First-principles data

monoclinic Ga4N2PAs (Pm, No. 6), zinc atom occupying a gallium lattice site (site 1 of 4), site fraction 1/16; HSE06 (remark: doubtful: it includes the strain energy of another functional's geometry); ΔE_sub 0.62 eV
trigonal PtSn3S4Se4 (P3m1, No. 156), gallium atom occupying a tin lattice site (site 1 of 3), site fraction 1/9; SG4 (remark: doubtful: it includes the strain energy of another functional's geometry); ΔE_sub 0.35 eV
tetragonal Ti5Te4 (I4/m, No. 87), copper atom occupying a titanium lattice site (12-fold site), site fraction 1/15; SOGGA (remark: doubtful: it includes the strain energy of another functional's geometry); ΔE_sub 1.24 eV
monoclinic Hf2BaO5 (C2/m, No. 12), sulfur atom occupying an oxygen lattice site (site 5 of 8), site fraction 1/30; r2SCAN (remark: doubtful); ΔE_sub 3.09 eV
tetragonal Al2ZnPtCa (I4mm, No. 107), magnesium atom occupying a zinc lattice site, site fraction 1/9; HSE06; ΔE_sub 0.62 eV
hexagonal NiNb3S6 (P6_322, No. 182), manganese atom occupying a nickel lattice site, site fraction 1/4; PBEsol; ΔE_sub -0.67 eV
orthorhombic BaTiO3 (barium metatitanate) (C222_1, No. 20), bismuth atom occupying a barium lattice site (site 1 of 2), site fraction 1/6; PBEsol; ΔE_sub 5.30 eV
tetragonal GaAuBa4 (P4/mmm, No. 123), lanthanum atom occupying a barium lattice site (next to 5 Ba and 4 Ga), site fraction 1/16; SOGGA11 (remark: doubtful: it includes the strain energy of another functional's geometry); ΔE_sub 0.04 eV
monoclinic Al2Zn4Ag3 (C2/m, No. 12), platinum atom occupying a silver lattice site (next to 2 Ag, 4 Al and 6 Zn), site fraction 1/12; PBEsol (remark: doubtful); ΔE_sub -1.69 eV
hexagonal In9Co2Ca (P6/mmm, No. 191), rhodium atom occupying a cobalt lattice site, site fraction 1/6; r2SCAN; ΔE_sub -1.50 eV
cubic Bi3Y4 (I-43d, No. 220), cadmium atom occupying a bismuth lattice site, site fraction 1/12; optB88-vdW (remark: doubtful: it includes the strain energy of another functional's geometry); ΔE_sub 1.33 eV
fcc elemental iron, substitutional aluminum, site fraction 1/27; r2SCAN; ΔE_sub -0.85 eV
C15 V2Ta (Fd-3m, No. 227), manganese atom occupying a tantalum lattice site, site fraction 1/8; r2SCAN+rVV10; ΔE_sub 0.68 eV
β-carborundum, magnesium atom occupying a silicon lattice site, site fraction 1/27; HSE06; ΔE_sub 4.98 eV
monoclinic PbZrSr2O6 (P2_1/c, No. 14), tantalum atom occupying a zirconium lattice site, site fraction 1/4; HSE06; ΔE_sub 1.39 eV
trigonal HgSbP (P3m1, No. 156), bismuth atom occupying an antimony lattice site, site fraction 1/9; MS0; ΔE_sub 0.14 eV
rhombohedral ZnPd3Ca2 (R-3m, No. 166), yttrium atom occupying a calcium lattice site, site fraction 1/8; vdW-DF3-opt1 (remark: doubtful: it includes the strain energy of another functional's geometry); ΔE_sub -0.16 eV
AlNbCN (P3m1), B substituting for C, 1 in 9; r2SCAN+D3(BJ)-ATM; ΔE_sub 0.86 eV
Hf3Ge2 (P4/mbm), W substituting for Ge, 1 in 12; r2SCAN+SOC (remark: doubtful: it includes the strain energy of another functional's geometry); ΔE_sub 3.32 eV
In5P2As3 (C2), N substituting for P, 1 in 6; r2SCAN; ΔE_sub 1.35 eV
hexagonal Au3LiNa2 (P6_3/mmc, No. 194), magnesium atom occupying a sodium lattice site, site fraction 1/12; HSE06; ΔE_sub -0.03 eV
Ti3Se2 (I4/mmm), P substituting for Se, 1 in 10; r2SCAN+D3(BJ); ΔE_sub 0.72 eV
tetragonal strontium titanium trioxide, rhodium atom occupying a titanium lattice site, site fraction 1/8; r2SCAN (remark: doubtful: two programs disagree under PBEsol); ΔE_sub 8.02 eV
A15 SnMo3 (Pm-3n, No. 223), iridium atom occupying a tin lattice site, site fraction 1/8; HSE06; ΔE_sub -0.28 eV